Simulation summary

Task: estimate the HSE06 result for Al2Si2O7 [P-1].
Answer: total magnetic moment per atom 0.00 μ_B/atom

Q: What does r2SCAN+rVV10 give for ordered ZnGa0.5Al0.5 [R-3m]?
A: The heat of formation is 0.05 eV per atom.

Task: estimate the r2SCAN+rVV10 result for the (100) surface of BaAg2SiTe4 [I-42m].
Answer: valence band maximum below the vacuum level 4.84 eV

Q: What does r2SCAN+rVV10 give for the (011) ordered Cd0.375Zn0.625Br2 surface [C2]?
A: The surface energy is 0.22 J/m^2.

Task: estimate the Boltzmann equation in PBEsol result for tetragonal TlInTe2 [I4/mcm] (temperature: 300).
Answer: average phonon thermal conductivity at 300 K from Boltzmann transport with the PBEsol functional 0.45 W/mK, PBEsol Boltzmann-transport lattice thermal conductivity κ_l along the lowest-κ direction at 300 K 0.26 W/mK, PBEsol-BTE phonon thermal conductivity anisotropy factor (maximum/minimum) at T = 300 K 3.15, phonon ⟨Γ/ω⟩ at 300 K (PBEsol, BTE) 7.58 % and κ_C/(κ_P + κ_C) at T = 300 K (PBEsol phonon BTE) 13.67 %
In the lab, it shows a thermal conductivity of 0.46 W/(m K) (303 K, lattice part).

Task: estimate the HSE06 result for AuCuAgY3Te6 [P3m1].
Answer: total magnetic moment per atom 0.00 μ_B/atom

Task: estimate the r2SCAN result for the (110) surface of Ba2BiO4 [I4/mmm].
Answer: surface energy 0.45 J/m^2

Task: estimate the HSE06 result for HgCs2Ge2 [C2/m].
Answer: calculated min. direct gap 0.65 eV